| formula | theory | remark | log10 k∞ (s⁻¹) at 200 °C | log10 k∞ (s⁻¹) at 300 °C | log10 k∞ (s⁻¹) at 400 °C |
|---|---|---|---|---|---|
| the gas-phase reaction PH2(NiPr2) → PH + HNiPr2 | transition-state theory on PBE0-D3(BJ) | not checked against measurements; the products need a change of spin | -9.8 | -5.7 | -2.8 |
| gas-phase reaction Sn(NMe2)2 → SnH(NMe2) + MeN=CH2 | transition-state theory on ωB97M-V//PBE0-D3(BJ) | not checked against measurements | -2.3 | 0.5 | 2.4 |
| gas-phase reaction SbH2(vinyl) → SbH + C2H4 | transition-state theory on CCSD(T)//PBE0-D3(BJ) | not checked against measurements; the products need a change of spin | -2.6 | 0.2 | 2.2 |
| gas-phase reaction Ta(iBu)F4 → TaHF4 + Me2C=CH2 | transition-state theory on ωB97M(2)//PBE0-D3(BJ) | not checked against measurements; the saddle lies below the separated products | -0.3 | 2.0 | 3.6 |
| gas-phase reaction SiH3(OSiMe3) → SiH2 + SiMe3(OH) | transition-state theory on CCSD(T)//PBE0-D3(BJ) | not checked against measurements | -24.3 | -17.6 | -12.9 |
| gas-phase reaction ZnH(iPr) → ZnH2 + propene | transition-state theory on PBE0-D3(BJ) | not checked against measurements | -6.8 | -3.2 | -0.8 |
| gas-phase reaction SeH(NEtMe) → Se + HNEtMe | transition-state theory on r²SCAN-D4//PBE0-D3(BJ) | not checked against measurements; the saddle lies below the separated products; the products need a change of spin | -1.2 | 1.3 | 3.1 |
| gas-phase reaction ZnMe(NHiPr) → ZnMe(NH2) + propene | transition-state theory on ωB97M-V//PBE0-D3(BJ) | not checked against measurements | -16.9 | -11.7 | -8.1 |
| gas-phase reaction SnCl3(StBu) → SnCl3(SH) + Me2C=CH2 | transition-state theory on r²SCAN-D4//PBE0-D3(BJ) | not checked against measurements | -2.9 | 0.1 | 2.2 |
| gas-phase reaction SiH2I2 → SiI2 + H2 | transition-state theory on ωB97M-V//PBE0-D3(BJ) | not checked against measurements | -15.6 | -10.5 | -6.8 |
| gas-phase reaction HfEt(OMe)3 → HfH(OMe)3 + C2H4 | transition-state theory on r²SCAN-D4//PBE0-D3(BJ) | not checked against measurements | -2.9 | -0.1 | 1.9 |
| gas-phase reaction Mo(NEtMe)4 → MoH(NEtMe)3 + MeN=CHMe | transition-state theory on PBE0-D3(BJ) | not checked against measurements; the saddle lies below the separated products; a ground state's spin is unsure; the products need a change of spin | 0.7 | 2.9 | 4.5 |
| the gas-phase reaction SnMe3(NHMe) → SnHMe3 + HN=CH2 | transition-state theory on CCSD(T)//PBE0-D3(BJ) | not checked against measurements | -16.3 | -11.2 | -7.6 |
| gas-phase reaction AlH2(NMe2) → AlH + HNMe2 | transition-state theory on r²SCAN-D4//PBE0-D3(BJ) | not checked against measurements; the program warned about an electronic state | -15.1 | -10.0 | -6.5 |
| gas-phase reaction TiEtCl3 → TiHCl3 + C2H4 | transition-state theory on CCSD(T)//PBE0-D3(BJ) | not checked against measurements; the saddle lies below the separated products | -2.8 | 0.0 | 1.9 |
| gas-phase reaction MoH(NMe2)3 → Mo(NMe2)2 + HNMe2 | transition-state theory on PBE0-D3(BJ) | not checked against measurements; the saddle lies below the separated products; a ground state's spin is unsure; the products need a change of spin | -5.5 | -2.3 | 0.0 |